- Rb2LaGaO4 (I-4, no. 82): r²SCAN + spin-orbit coupling band gap E_g including spin-orbit coupling (r2SCAN) 3.54 eV
- SrCaI4 (P2/m): r²SCAN + spin-orbit coupling band gap E_g including spin-orbit coupling (r2SCAN) 3.67 eV
- PbTi(PO4)2 (C2/c, no. 15): r²SCAN + spin-orbit coupling band gap E_g including spin-orbit coupling (r2SCAN) 3.07 eV
- LiVO2F2 (P21/m): r²SCAN + spin-orbit coupling band gap E_g including spin-orbit coupling (r2SCAN) 2.30 eV
- Cs4AgBr3 (Cmmm): r²SCAN + spin-orbit coupling band gap E_g including spin-orbit coupling (r2SCAN) 2.40 eV
- C11H15BO3 (P-1): r²SCAN + spin-orbit coupling band gap E_g including spin-orbit coupling (r2SCAN) 3.67 eV
- CaSeO4 (I41/a): r²SCAN + spin-orbit coupling band gap E_g including spin-orbit coupling (r2SCAN) 4.46 eV
- FrBe4As3 (P4/mmm, no. 123): r²SCAN + spin-orbit coupling band gap E_g including spin-orbit coupling (r2SCAN) 0.84 eV
- K2TiF6 (P63mc): r²SCAN + spin-orbit coupling band gap E_g including spin-orbit coupling (r2SCAN) 5.52 eV
- La2SeS2 (P-3m1, no. 164): r²SCAN + spin-orbit coupling band gap E_g including spin-orbit coupling (r2SCAN) 2.46 eV
- ZnZrNb2O8 (P2, no. 3): r²SCAN + spin-orbit coupling band gap E_g including spin-orbit coupling (r2SCAN) 3.76 eV
- NASICON-type Na4Zr2Si3O12: r²SCAN + spin-orbit coupling band gap E_g including spin-orbit coupling (r2SCAN) 5.07 eV